Simulation summary

* hexagonal cadmium sulfide (10-10)/tetragonal AgLaOS(001): r2SCAN+rVV10 with HSE06 band edges valence band lineup (film measured from the substrate) -0.812 eV, conduction band lineup (film measured from the substrate) -1.01 eV
* cubic lanthanum aluminate (110)/cubic boron phosphide (110): r2SCAN+rVV10 with HSE06 band edges valence band lineup (film measured from the substrate) -3.14 eV, conduction band lineup (film measured from the substrate) -0.217 eV
* orthorhombic silicon disulfide (010)/monoclinic arsenic telluride (001): r2SCAN+rVV10 with HSE06 band edges valence band lineup (film measured from the substrate) -2.04 eV, conduction band lineup (film measured from the substrate) 1.17 eV
* Fm-3m Ba2MgWO6(111) on P42/mnm SnO2(101), fit 2: r2SCAN+rVV10 with HSE06 band edges valence band lineup (film measured from the substrate) 1.45 eV, conduction band lineup (film measured from the substrate) 2.88 eV
* zinc-blende beryllium telluride (110)/marcasite-type osmium diantimonide (110): r2SCAN+rVV10 with HSE06 band edges valence band lineup (film measured from the substrate) 0.277 eV, conduction band lineup (film measured from the substrate) 1.78 eV
* hexagonal gallium(II) sulfide (0001)/trigonal InSiTe3(0001): r2SCAN+rVV10 with HSE06 band edges valence band lineup (film measured from the substrate) -0.611 eV, conduction band lineup (film measured from the substrate) 0.794 eV
* cubic scandium fluoride (110)/cubic cadmium sulfide (110): r2SCAN+rVV10 with HSE06 band edges valence band lineup (film measured from the substrate) -4.48 eV, conduction band lineup (film measured from the substrate) 2.21 eV
* cubic zinc sulfide (110)/tetragonal bismuth oxyselenide (103): r2SCAN+rVV10 with HSE06 band edges valence band lineup (film measured from the substrate) -0.555 eV, conduction band lineup (film measured from the substrate) 1.90 eV
* orthorhombic dicalcium silicide (100)/tetragonal tin dioxide (110): r2SCAN+rVV10 with HSE06 band edges valence band lineup (film measured from the substrate) 3.43 eV, conduction band lineup (film measured from the substrate) 1.26 eV
* C2/m HgCdO2(100) on Pmc21 ScAlN2(010) [wurtzite (10-10)]: r2SCAN+rVV10 with HSE06 band edges valence band lineup (film measured from the substrate) -1.08 eV, conduction band lineup (film measured from the substrate) -3.44 eV
* P3121 Te(10-10) on P42/mnm TiO2(100): r2SCAN+rVV10 with HSE06 band edges valence band lineup (film measured from the substrate) 3.07 eV, conduction band lineup (film measured from the substrate) 0.103 eV
* rhombohedral Sb2Te2Se(0001)/cubic cadmium sulfide (111)A: r2SCAN+rVV10 with HSE06 band edges valence band lineup (film measured from the substrate) 0.761 eV, conduction band lineup (film measured from the substrate) -1.14 eV
* P41212 MgAs4(100) on P-3m1 MgO2H2(0001): r2SCAN+rVV10 with HSE06 band edges valence band lineup (film measured from the substrate) 3.78 eV, conduction band lineup (film measured from the substrate) -1.36 eV
* cubic ruthenium monosilicide (100)/orthorhombic SrCaGe(100): r2SCAN+rVV10 with HSE06 band edges valence band lineup (film measured from the substrate) 0.0887 eV, conduction band lineup (film measured from the substrate) -0.0713 eV
* rhombohedral CuRhO2(10-14)/tetragonal tin dioxide (110): r2SCAN+rVV10 with HSE06 band edges valence band lineup (film measured from the substrate) 2.47 eV, conduction band lineup (film measured from the substrate) 1.91 eV
* antifluorite sodium telluride (110)/tetragonal zirconia(100): r2SCAN+rVV10 with HSE06 band edges valence band lineup (film measured from the substrate) 2.60 eV, conduction band lineup (film measured from the substrate) -0.372 eV
* rhombohedral Sb2Te2Se(0001)/cubic silicon(111): r2SCAN+rVV10 with HSE06 band edges valence band lineup (film measured from the substrate) 0.314 eV, conduction band lineup (film measured from the substrate) -0.595 eV
* orthorhombic lead zirconate (001)/orthorhombic strontium zirconate (010): r2SCAN+rVV10 with HSE06 band edges valence band lineup (film measured from the substrate) 1.01 eV, conduction band lineup (film measured from the substrate) -0.762 eV
* cubic rubidium auride (110)/cubic germanium(110): r2SCAN+rVV10 with HSE06 band edges valence band lineup (film measured from the substrate) -0.475 eV, conduction band lineup (film measured from the substrate) -0.966 eV
* rhombohedral gallium fluoride (11-20)/cubic sodium fluoride (100): r2SCAN+rVV10 with HSE06 band edges valence band lineup (film measured from the substrate) -1.23 eV, conduction band lineup (film measured from the substrate) -2.31 eV
* Pa-3 MgSe2(100) on P21/c TaON(11-1): r2SCAN+rVV10 with HSE06 band edges valence band lineup (film measured from the substrate) 1.48 eV, conduction band lineup (film measured from the substrate) 1.06 eV
* Pnma SrCaSi(001) on F-43m BAs(110): r2SCAN+rVV10 with HSE06 band edges valence band lineup (film measured from the substrate) 0.188 eV, conduction band lineup (film measured from the substrate) -0.725 eV
* trigonal BaMg2As2(0001)/cubic silicon(100), coincidence cell 3: r2SCAN+rVV10 with HSE06 band edges valence band lineup (film measured from the substrate) -0.545 eV, conduction band lineup (film measured from the substrate) -0.0872 eV